Q: What does r²SCAN+D3(BJ)-ATM give for the Fr$_2$MoOCl$_5$ (100) surface in I4mm (d$_{slab}$ = 7.3 Å)?
A: The net moment is 0.11 μB per atom.

Q: What does HSE06 hybrid DFT give for the arsenopyrite-type FeAsSe (001) surface (d$_{slab}$ = 10.8 Å) (remark: doubtful: it includes the strain energy of another functional's geometry)?
A: The surface energy is 0.76 J/m².

Task: estimate the PET-OMAD-S (machine-learned potential) result for a Cd$_{\mathrm{Ga}}$ center in Ta$_4$ZnGaC$_2$ in P$\bar{6}$m2 (substituted fraction x = 1/4).
Answer: substitution energy 1.03 eV

Task: estimate the DFT-LDA result for a neutral V$_{\mathrm{Mo}}$ center (8-fold site) in WMoSTe$_3$ in Pm (24-atom simulation cell).
Answer: density of states within about 0.4 eV of the Fermi level 0.491 states/eV per atom